Computed values

The removal of one surface atom as SiBr2(g) on Br-exchanged Si(100)-(2×1):H (one H per dimer atom) with 1.7 H per nm² converted to Br (surface area of 1.18 nm² per cell) was studied in r²SCAN+rVV10 (remark: not checked against measurements; an upper bound), where its removal energy (at the easiest site found, with any ligands taken from the surface) equals 5.93 eV.
Within HSE06//r²SCAN+rVV10, the removal of one surface atom as SiCl(g) on initially bare Si0.5Ge0.5(100), with buckled dimers (p(2×2)), after adsorbing 3.3 HCl per nm² (1.23 nm² cell) (remark: not checked against measurements; an upper bound; one random arrangement of the alloy) is found to have a removal energy (at the easiest site found, with any ligands taken from the surface) of 5.53 eV.